DFT results

formula & symmetry & system & method & remark & result \\
\hline
OsRb$_2$CsO$_4$ & I-4m2 & substitutional Ru impurity at the Os site (Ru$_\text{Os}$), sublattice concentration 1/4 & MACE-MPA-0 (machine-learned potential) & - & substitutional energy 0.81 eV \\
SnAgY (10-10) & P6$_3$mc & 16.2 Å thick film & r²SCAN & - & calculated energy band gap 0.00 eV \\
V$_3$Ti$_5$C$_2$N$_2$ (010) & Cm & 6.8 Å thick film & r²SCAN & - & electron work function 3.88 eV \\
Pb$_2$AlZr$_5$ (101) & I4/mcm & 7.4 Å thick film & r2SCAN+rVV10 & - & electron work function 3.61 eV \\
HgCd$_2$S$_2$Te (100) & I-4m2 & 4.3 Å thick film & HSE06 & - & mean nearest-neighbour distance 2.516 Å; film thickness (nucleus to nucleus) 4.793 Å; min. internuclear distance 2.453 Å \\
PtSn2 & P21/c & (100) surface, 12.1 Å film & r2SCAN-L & doubtful: it includes the strain energy of another functional's geometry & γ$_{surf}$ 0.81 J/m^2 \\
GaB$_2$P$_3$ & Cm & neutral P-site vacancy (V$_\text{P}$) (site 1 of 6), 24-atom supercell & PBEsol0 & doubtful: the cell, or its vacuum, may be too small for this result & calculated widest gap in the density of states around E$_F$ 1.282 eV; calculated HOMO-LUMO gap 1.282 eV \\
Al$_5$GaN$_4$P$_2$ & P3m1 & - & r²SCAN & - & length of lattice vector a 3.342 Å; cell parameter along the c axis 16.52 Å \\
RbICl & P-1 & substitutional Cs impurity at the Rb site (Cs$_\text{Rb}$), sublattice concentration 1/10 & r²SCAN & - & substitutional energy -0.08 eV \\
Sc$_8$P$_3$Te$_3$S & R-3m & neutral S self-interstitial (S$_\text{i}$), 30-atom supercell & MS2 & - & near-Fermi-level density of states (DOS, window half-width ≈ 0.4 eV) 0.452 states/eV per atom \\
Mn$_2$TaTi$_3$ & - & slab model of the (101) surface, ≈11-Å-thick layer, indices in the ordered crystal's lattice basis & PBEsol & - & calculated energy band gap 0.00 eV \\
pyrite-type GeN$_2$ (001) & - & 4.7 Å thick film & HISS & doubtful: it includes the strain energy of another functional's geometry & γ$_{surf}$ 1.93 J/m^2 \\